compound  symmetry  functional  result
rhombohedral Ta2BS2  R-3m, #166  r2SCAN+rVV10  plasma frequency maximized over polarization directions 5.19 eV; mean plasma frequency ωp,∥ parallel to the layers 5.19 eV
trigonal ThC2 (thorium dicarbide)  P3121, #152  r2SCAN+rVV10  plasma frequency maximized over polarization directions 5.97 eV; difference between the maximum and minimum plasma frequencies 3.62 eV
rhombohedral Ti3C2O2  R-3m, #166  r2SCAN+rVV10  plasma frequency maximized over polarization directions 2.57 eV; difference between the maximum and minimum plasma frequencies 1.99 eV
rhombohedral Zr2PTe2  R-3m, #166  r2SCAN+rVV10  plasma frequency maximized over polarization directions 4.25 eV; difference between the maximum and minimum plasma frequencies 2.32 eV
orthorhombic yttrium ruthenium germanide Y3Ru2Ge3  Cmcm, #63  r2SCAN+rVV10  plasma frequency maximized over polarization directions 2.78 eV; difference between the maximum and minimum plasma frequencies 1.02 eV
orthorhombic neodymium iridium platinum boride NdIr2PtB2  Cmmm, #65  r2SCAN+rVV10  plasma frequency maximized over polarization directions 7.21 eV; difference between the maximum and minimum plasma frequencies 3.89 eV
trigonal Ti2CSb2  P-3m1, #164  r2SCAN+rVV10  plasma frequency maximized over polarization directions 5.96 eV; mean plasma frequency ωp,∥ parallel to the layers 5.96 eV
tetragonal PrPd2In7 intermetallic  I4/mmm, #139  r2SCAN+rVV10  plasma frequency maximized over polarization directions 5.72 eV; difference between the maximum and minimum plasma frequencies 1.66 eV
hexagonal lithium palladium platinum boride LiPdPt2B  P-62m, #189  r2SCAN+rVV10  plasma frequency maximized over polarization directions 7.13 eV; difference between the maximum and minimum plasma frequencies 3.51 eV
tetragonal barium actinium telluride BaAcTe4  P4mm, #99  r2SCAN+rVV10  plasma frequency maximized over polarization directions 4.96 eV; difference between the maximum and minimum plasma frequencies 3.67 eV
hexagonal neodymium antimonide Nd5Sb3  P63/mcm, #193  r2SCAN+rVV10  plasma frequency maximized over polarization directions 3.75 eV; difference between the maximum and minimum plasma frequencies 1.62 eV
monoclinic titanium tungsten nickel boride TiW2NiB3  C2/m, #12  r2SCAN+rVV10  plasma frequency maximized over polarization directions 3.41 eV; maximum-to-minimum plasma frequency ratio 1.17
LuHf2Ru3Si3  Ama2  r2SCAN+rVV10  plasma frequency maximized over polarization directions 5.68 eV; difference between the maximum and minimum plasma frequencies 4.24 eV
BaRhH2  P3121  r2SCAN+rVV10  plasma frequency maximized over polarization directions 3.99 eV; difference between the maximum and minimum plasma frequencies 0.18 eV
Lu2Pd2Pb  P4/mbm  r2SCAN+rVV10  plasma frequency maximized over polarization directions 5.95 eV; difference between the maximum and minimum plasma frequencies 2.00 eV
orthorhombic strontium platinum gallium germanide Sr2PtGaGe2  Imm2, #44  r2SCAN+rVV10  plasma frequency maximized over polarization directions 4.30 eV; difference between the maximum and minimum plasma frequencies 1.38 eV